Computed values

| Formula | Case | Functional | Remark | Result |
|---|---|---|---|---|
| sub-surface interstitial boron below tetragonal MoSi2(110) with Mo/Si termination | B coverage of 1.9 atoms/nm², most favorable site 2.15 to 4.3 Å beneath the surface | RPBE on rescaled rev-vdW-DF2 geometries | the same calculation in rev-vdW-DF2 missed its lab check on pure metals | energy change on absorbing one boron atom from BH3 gas, leaving 3/2 H2 in the gas phase (negative if energy is released) 0.69 eV; energy relative to adsorbed B 0.83 eV |
| F absorbed interstitially just under the (111) surface of Mo | 1.9 F/nm², most stable site at depth ≤ 2.15 Å | RPBE on rescaled rev-vdW-DF2 geometries | the same calculation in rev-vdW-DF2 missed its lab check on pure metals | F absorption energy relative to gas-phase HF − ½ H2 (negative = exothermic) 3.87 eV; energy relative to adsorbed F 5.14 eV |
| B absorbed interstitially just under the (110) surface of Cu | B coverage of 1.8 atoms/nm², most favorable site 2.15 to 4.3 Å beneath the surface | r²SCAN+rVV10 on rescaled rev-vdW-DF2 geometries | the same calculation in rev-vdW-DF2 missed its lab check on pure metals | energy change on absorbing one boron atom from BH3 gas, leaving 3/2 H2 in the gas phase (negative if energy is released) 0.75 eV; energy relative to adsorbed B 0.72 eV |
| atomic boron occupying a subsurface interstice of the stepped Rh(211) facet | B coverage of 1.4 atoms/nm², most favorable site 2.15 to 4.3 Å beneath the surface | rev-vdW-DF2 | this method missed its lab check on pure metals | energy change on absorbing one boron atom from BH3 gas, leaving 3/2 H2 in the gas phase (negative if energy is released) -1.19 eV; energy relative to adsorbed B 0.93 eV |
| subsurface interstitial C under the Si/Ti-terminated C54-TiSi2(131) surface | axes a < b < c, 1.4 C atoms/nm², most stable site up to 2.15 Å deep | r²SCAN+rVV10 on rescaled rev-vdW-DF2 geometries | the same calculation in rev-vdW-DF2 missed its lab check on pure metals; a host atom moved far off its site | absorption energy (μ_C = E(CH4) − 2 E(H2), gas-phase references, exothermic negative) 2.18 eV; energy relative to adsorbed C 0.34 eV |